Crystal	Symmetry	System	Functional	Remark	Result
La3Y2Au3	-	(001)-cut slab, with a thickness of about 11 Å, orientation given in the ordered crystal's own axes	LDA	-	work function 3.05 eV
orthorhombic CdZnSeTe	Pmn21	Zn-site In, substitution level 1/8	optPBE-vdW	doubtful	calculated largest energy gap near the Fermi level 0.279 eV
orthorhombic LaY4P5	Immm	-	r2SCAN-L	-	average DOS within approximately ±0.2 eV of the Fermi level 0.067 states/eV per atom
tetragonal Rh2ZnGe	P4/mmm	Rh-site Ir, substitution level 1/16	PBEsol	-	average DOS within approximately ±0.4 eV of the Fermi level 0.411 states/eV per atom
K2TeI4	I4/mmm	neutral I vacancy, 28-atom cell	PBEsol+D3	-	total magnetic moment per cell 1 Bohr magnetons; maximum spin magnetic moment on a single atom 0.572 Bohr magnetons
Mg3ZrPt2	Pmc21	(110) surface, 7.4 Å film	PET-OMat-S (machine-learned potential)	-	γ_surf 1.27 J m⁻²
(110)-oriented double perovskite barium calcium tungstate surface	Fm-3m	11.8 Å thick	PBEsol	-	electron affinity χ 2.34 eV
orthorhombic Y5Ru2Au	Fmmm	neutral Y-on-Ru antisite (site 2 of 2), 32-atom supercell, referenced to the pure elements	SevenNet-0 (machine-learned potential)	-	defect formation energy 1.88 eV
CoMnS3	P21/m	(100) surface, 11.3 Å film	PBEsol	-	γ_surf 0.81 J m⁻²
orthorhombic YCuSi	Pmmm	neutral B in an interstitial position, 24-atom supercell	PBEsol	-	max. displacement of host atoms 0.371 angstrom
tetragonal MgPd5Ga2	I4/mmm	neutral Mg-on-Ga antisite, 32-atom supercell, referenced to the pure elements	optB88-vdW	doubtful: it includes the strain energy of another functional's geometry	defect formation energy -0.23 eV
SrAg2InGa	Imm2	(010) surface, 8.9 Å film	vdW-DF-C09	doubtful	average DOS within approximately ±0.2 eV of the Fermi level 0.394 states/eV per atom